amorphous Al2O3–MgO–HfO2 (58.7 mol% Al2O3, 28.6 mol% MgO, 12.7 mol% HfO2) by r2SCAN with HSE06's shift (remark: a learned potential made the glass) => calculated Tauc optical gap 5.70 eV, index of refraction (n) for 633 nm light 1.716